Simulation summary

DD-r2SCAN predicts that a palladium-on-hafnium substitution (Pd_{Hf}) in monoclinic HfO₂ (P2₁/c, no. 14) (spin magnetic moments of 2 and 1 μB in charge states +2 and +1, respectively) (remark: such values missed their lab check) has an emission bandwidth at 0 K for electron capture by a center of charge +2 of 0.46 eV.
HISS predicts that C on Si's site next to interstitial H in β-Si3N4 (P63/m) (net spin 1 μB at charge 0 and 0 μB at charge -1, in a metastable form at charge 0) (remark: it has rearranged away from the named sites; one charge is never the lowest (negative U); such values missed their lab check) has an emission bandwidth at 0 K for electron capture by a center of charge 0 of 0.72 eV and a FWHM at 0 K of the luminescence from hole capture by a centre of charge -1 of 0.70 eV.
HSE06 gives interstitial Ti in 4H-SiC (P63mc) (net spin 1 μB at charge +3 and 2 μB at charge +2) (remark: such values missed their lab check) an emission bandwidth at 0 K for electron capture by a center of charge +3 of 0.40 eV.
HISS gives oxygen in an interstitial position (Oᵢ) in hexagonal GaN (total spin moment of 1 μB in the -1 charge state and 0 μB in the -2 charge state, with a metastable structure in the -1 charge state) (remark: one charge is never the lowest (negative U); such values missed their lab check) a FWHM at 0 K of the luminescence from hole capture by a centre of charge -2 of 0.38 eV.
DD-r2SCAN gives As on Si's site next to interstitial C in diamond cubic Si (Fd-3m) (net spin 0 μB at charge +1 and 1 μB at charge 0, in a metastable form at charge 0) (remark: such values missed their lab check) an emission bandwidth at 0 K for electron capture by a center of charge +1 of 0.04 eV and a FWHM at 0 K of the luminescence from hole capture by a centre of charge 0 of 0.15 eV.
r2SCAN predicts that iridium in an interstitial position (Irᵢ) in α-quartz SiO₂ (P3₂21, no. 154) (total spin moment of 0 μB in the -1 charge state and 1 μB in the -2 charge state, with a metastable structure in the -1 charge state) (remark: such values missed their lab check) has a FWHM at 0 K of the luminescence from hole capture by a centre of charge -2 of 0.56 eV.